Simulation summary

Task: estimate the PBEsol result for Zn substituting for Mg in MgNbGa2 (P4/mmm) (1 in 8).
Answer: substitution energy -0.1 eV

Q: What does PBEsol give for Sn incorporated on the Pb sublattice (Sn_Pb) in O6PbRu2Ti (R3, No. 146) (site fraction 1/4)?
A: The substitution energy is -0.2 eV.

Q: What does HSE06 give for Ti incorporated on the vanadium sublattice (Ti_V) in CoTa2V3 (R-3m, No. 166) (site fraction 1/12)?
A: The substitution energy is 0.1 eV.

Task: estimate the HSE06 result for C incorporated on the S sublattice (C_S) in Ag4O4STe (P213, No. 198) (site fraction 1/4) (remark: doubtful: it includes the strain energy of another functional's geometry).
Answer: substitution energy 5.5 eV

Task: estimate the PBEsol result for S substituting for Sb (site 2 of 3) in In4Ga3Sb7 (R3) (1 in 14) (remark: doubtful).
Answer: substitution energy -0.4 eV

Q: What does HSE06 give for Sb incorporated on the Mn sublattice (Sb_Mn) in theta-MnN (I4/mmm, No. 139) (site fraction 1/16)?
A: The substitution energy is 2.2 eV.

Task: estimate the r2SCAN-L result for Ge incorporated on the Si sublattice (Ge_Si) (next to 6 Sc and 3 Zr) in ScSiZr (P31m, No. 157) (site fraction 1/18) (remark: doubtful: it includes the strain energy of another functional's geometry).
Answer: substitution energy -0.1 eV

Q: What does HSE06 give for S substituting for P in Ba2MgP2 (Ibam) (1 in 12)?
A: The substitution energy is -0.8 eV.

Q: What does PBEsol give for Al incorporated on the Si sublattice (Al_Si) in Au2Si2Y (I4/mmm, No. 139) (site fraction 1/10)?
A: The substitution energy is -0.2 eV.

Q: What does PBEsol give for W substituting for Ta in Ta2Ni3Zn (P63/mmc) (1 in 12)?
A: The substitution energy is 0.6 eV.

Task: estimate the rVV10 result for P incorporated on the Te sublattice (P_Te) (3-fold site) in Bi2GeTe4 (R-3m, No. 166) (site fraction 1/16).
Answer: substitution energy 1.1 eV

Task: estimate the BEEF-vdW result for Pb incorporated on the Al sublattice (Pb_Al) in ordered Sc0.25In0.5Al0.25N (R3m, No. 160) (site fraction 1/4) (remark: doubtful: it includes the strain energy of another functional's geometry).
Answer: substitution energy 5.5 eV

Q: What does HSE06 give for Bi incorporated on the Sb sublattice (Bi_Sb) in AuSb (R-3m, No. 166) (site fraction 1/14) (remark: doubtful: it includes the strain energy of another functional's geometry)?
A: The substitution energy is 0.0 eV.

Q: What does PBEsol give for Be incorporated on the Mg sublattice (Be_Mg) (next to 1 S and 3 Se) in ordered Mg0.5Cd0.5S0.5Se0.5 (Cm, No. 8) (site fraction 1/8)?
A: The substitution energy is 1.0 eV.

Task: estimate the PET-OMat-S (machine-learned potential) result for Sn incorporated on the Bi sublattice (Sn_Bi) (site 2 of 2) in Bi4CuTe7 (P-3m1, No. 164) (site fraction 1/12) (remark: doubtful: it includes the strain energy of another functional's geometry).
Answer: substitution energy 0.0 eV

Q: What does WC give for Cd incorporated on the Mg sublattice (Cd_Mg) in BaMgSr2 (C2/m, No. 12) (site fraction 1/8) (remark: doubtful: it includes the strain energy of another functional's geometry)?
A: The substitution energy is -0.3 eV.

Task: estimate the HSE06 result for Au incorporated on the Pd sublattice (Au_Pd) in Fe3MnNiPd (Pm, No. 6) (site fraction 1/6) (remark: doubtful: it includes the strain energy of another functional's geometry).
Answer: substitution energy 0.7 eV

Q: What does SOGGA give for Ag substituting for Hg in BeHgS2 (P-4m2) (1 in 8)?
A: The substitution energy is 0.6 eV.

Q: What does LDA give for Sn substituting for Sb (4-fold site) in Ru9Zn7Sb8 (Fm-3m) (1 in 8) (remark: doubtful: it includes the strain energy of another functional's geometry)?
A: The substitution energy is 0.4 eV.

Task: estimate the PET-OMAD-S (machine-learned potential) result for Sb incorporated on the Si sublattice (Sb_Si) (site 3 of 3) in Si4Ta3Ti3 (C2, No. 5) (site fraction 1/12).
Answer: substitution energy 2.0 eV

Q: What does HSE06 give for C substituting for N (site 1 of 6) in Sc4InAlN6 (Pmm2) (1 in 24)?
A: The substitution energy is 3.9 eV.

Q: What does r²SCAN give for Li substituting for Mn in B2 NiMn (Pm-3m) (1 in 16)?
A: The substitution energy is 0.4 eV.

Q: What does r2SCAN+rVV10 give for Cr incorporated on the Mo sublattice (Cr_Mo) in MoS4Se2W2 (P-6m2, No. 187) (site fraction 1/4)?
A: The substitution energy is 1.0 eV.

Q: What does PET-OMat-S (machine-learned potential) give for Ca incorporated on the Eu sublattice (Ca_Eu) in CsEuF3 (Pm-3m, No. 221) (site fraction 1/8)?
A: The substitution energy is -0.7 eV.

Task: estimate the r²SCAN result for P incorporated on the N sublattice (P_N) in AuNTi3 (Cmcm, No. 63) (site fraction 1/6).
Answer: substitution energy 2.7 eV

Q: What does AM05 give for Zn incorporated on the Sn sublattice (Zn_Sn) in rocksalt SeSn (Fm-3m, No. 225) (site fraction 1/16)?
A: The substitution energy is 0.3 eV.

Task: estimate the PBEsol result for Re incorporated on the Cu sublattice (Re_Cu) in Au3Cu (Pm-3m, No. 221) (site fraction 1/8).
Answer: substitution energy 2.9 eV

Task: estimate the PBEsol result for Cd incorporated on the Al sublattice (Cd_Al) in Al3Pd2Y (P6/mmm, No. 191) (site fraction 1/18).
Answer: substitution energy 1.0 eV

Task: estimate the MS0 result for Ga incorporated on the Si sublattice (Ga_Si) in RhSiV6 (Pm-3, No. 200) (site fraction 1/4) (remark: doubtful: it includes the strain energy of another functional's geometry).
Answer: substitution energy 0.3 eV

Task: estimate the MACE-MPA-0 (machine-learned potential) result for Mn incorporated on the Co sublattice (Mn_Co) in Co2Ge2U (I4/mmm, No. 139) (site fraction 1/10).
Answer: substitution energy 0.3 eV

Task: estimate the PBEsol result for Fe incorporated on the Pt sublattice (Fe_Pt) in H5K3Pt (P4/mbm, No. 127) (site fraction 1/4) (remark: doubtful: the cell isn't fully relaxed).
Answer: substitution energy 3.1 eV

Q: What does PBEsol give for Ge incorporated on the Ti sublattice (Ge_Ti) in α-O3Ti2 (site fraction 1/16)?
A: The substitution energy is 4.8 eV.